First-principles data

[r2SCAN+D3(BJ)] Al₂PAs (space group No. 29), neutral Al_{As}, 32-atom simulation cell, with respect to the elemental phases (remark: doubtful: it includes the strain energy of another functional's geometry): formation energy = 2.8 eV